{"formula": "(1 0 0) ordered W0.75Mo0.25 surface", "sg": "P4/nmm", "case": "6.3 Å thick film", "xc": "r2SCAN", "surface energy [J/m2]": 4.08}
{"formula": "ZrTaAlC", "sg": "P63mc", "case": "(10-10) surface, 5.5 Å film", "xc": "PET-MAD-S 1.6 (machine-learned potential)", "surface energy [J/m2]": 2.51}